Si(100)-p(2×2) (clean, buckled dimers), C atom (bonded to 3 H and O) of intact adsorbed MeOH, adsorbate coverage of 0.85 per nm²
functional: r2SCAN ΔSCF on r2SCAN+rVV10 geometries
remark: not checked against measurements
initial-state part of the C 1s shift (relative to C bonded to 3 H and O in gaseous MeOH): 2.21 eV

L12 ZrRh3 (Pm-3m), r2SCAN structure
functional: DFT (PBEsol)
G/A (ballistic) across (001): 1.03 ×10¹⁵ S/m²
G/A (ballistic) across (110): 1.04 ×10¹⁵ S/m²
G/A (ballistic) across (111): 1.06 ×10¹⁵ S/m²

densified form of amorphous SiO2, one Ar atom, at the bottleneck of one simulation cell, within a ring of 8 Si and 8 O, centered 1.9 Å from the nearest atom of the unperturbed glass, shortest contact Ar···O 2.49 Å
functional: r2SCAN+rVV10
remark: not checked against measurements; the glass is a bond-switching model
activation energy of permeability (peak of the lowest-barrier path across the glass, gas-phase reference): 1.56 eV
diffusion activation energy ED (maximum along the most favourable pathway through the glass, measured from the most stable site): 1.81 eV
zero-point energy (ZPE) correction to the energy barrier for permeation: 0.03 eV

substitutional nitrogen impurity (N_O) in amorphous In-Ga-Zn-O of composition In:Ga:Zn = 2:2:1, charge 0, with N bonded to Ga at 1.93 Å, In at 2.08 Å, In at 2.16 Å, Zn at 2.39 Å
functional: r2SCAN meta-GGA
remark: a learned potential made the glass
net charge on that N (Bader partitioning): -1.17 e

gas-phase dissociative ionization e⁻ + GeH3(NMe2) → GeH2(NMe2) + H⁺ + 2 e⁻
functional: CCSD(T)//ωB97X-D3(BJ)
remark: not checked against measurements
thermochemical threshold at 0 K: 17.00 eV

gaseous HfCl3(SMe), name: trichloro(methanethiolato)hafnium
functional: ωB97X-D3(BJ)
Hirshfeld partial charge on hafnium: 0.60 e
minimum Hirshfeld charge on a single Cl atom: -0.19 e
most positive Cl net atomic charge by Hirshfeld partitioning: -0.17 e
Hirshfeld charge on the methanethiolato ligand: -0.06 e

formation of [Zn(NH2OH)2(H2O)4]²⁺ from [Zn(NH2OH)(H2O)5]²⁺ and NH2OH in aqueous solution with release of H2O, ligand, in any protonation state: hydroxylamine
functional: ωB97M-V/SMD//B3LYP-D4 with no outer waters
remark: this method missed its lab check; the method's mean absolute error on like measurements is 8.1 log units; a structure keeps a stray imaginary mode
log10 of the stability constant at 25 °C: 1.7
standard Gibbs energy of reaction (ΔrG°) at 25 °C: -9.5 kJ mol⁻¹

gas-phase reaction e + MnBr(CO)3 → CO⁺ + MnBr(CO)2 + 2e
functional: ωB97M-V//ωB97X-D3(BJ)
remark: not checked against measurements
thermochemical threshold at 0 K: 14.77 eV

Cl-covered cubic TaN(100) at a coverage of 20.8 Cl atoms/nm², starting from the clean surface, removal of one surface atom as TaCl(g), 0.77 nm² slab cell
functional: rev-vdW-DF2//r2SCAN+rVV10
remark: not checked against measurements; a rebuilt layer, which a real surface needn't reach; an upper bound; r2SCAN+rVV10's magnetism here may be an artefact; the slab may be too thin; the starting surface has a lower form
removal energy at the easiest site found, with any ligands taken from the surface: 7.41 eV

Pca2_1 ZrO2 (011) slab in vacuum (8 cation layers), bulk P along [001], H2O surface density of 1 per 38 Å² on each of the two faces
functional: PBEsol on r2SCAN+rVV10 geometries
remark: not checked against measurements
bulk energy of the parent phase with respect to monoclinic P21/c bulk: 52.3 meV per cation

Al(C2H5)2I on the Al-terminated (110) surface of Al3Ta
functional: optB88-vdW//rev-vdW-DF2
remark: the same calculation in rev-vdW-DF2 missed its lab check; some starts fell apart, so it may be short-lived
adsorption energy (negative values indicate binding): -1.77 eV
energy of formation from Al(s), CH4(g), HI(g) and H2(g): -0.15 eV

bare W(110), reaction CH3O3S* + H2O → MeSO3H + OH* at a full inhibitor layer of methanesulfonic acid (bound by MeSO3H → CH3SO3* + ½ H2; 6.1 per nm²), 1.48 nm² cell
functional: rev-vdW-DF2//r2SCAN+rVV10
remark: r2SCAN+rVV10 missed its lab check on layers' densities and losses; a higher saddle may lie on the way; a lower path may exist; the top comes before the co-reactant splits
transition-state level, with the zero of energy at the separated reactants: 0.67 eV

BHCl2(ads) → BCl2(ads) + H(ads) on the Ni(111) surface
functional: rev-vdW-DF2
remark: this method missed its lab check
activation energy (Ea) relative to the adsorbed reactant state: 0.23 eV
transition-state energy referenced to the vapor-phase reactant: -1.29 eV

WC-type WC (21-31) twin boundary
functional: RPBE
remark: not checked against measurements
work of separation (W_sep): 4.18 J m⁻²

GaAs (F-43m), As-site S in the core of the 30° As-core Shockley partial, Burgers vector 1/6⟨112⟩, line along ⟨110⟩, glide plane (111), core structure: glide set, with its core atoms paired along the line, one defect per 16.0 Å of line
functional: r2SCAN meta-GGA
dNN(S), bulk, q = +1: 2.49 angstrom
Löwdin atomic charge on S in the bulk (q = +1): -0.10 e

polar orthorhombic (Pca21) HfO2 with In on 6.25% of the cation sites and Nb on 6.25% of the cation sites, zero pressure, single Hf28In2Nb2O64 SQS realization, uniform (no nucleation or domain walls) switching via Pbcm with through-plane O displacement past the cations
functional: HSE06 on r2SCAN+rVV10 geometries
remark: not checked against measurements
polarization switching barrier: 186.0 meV per formula unit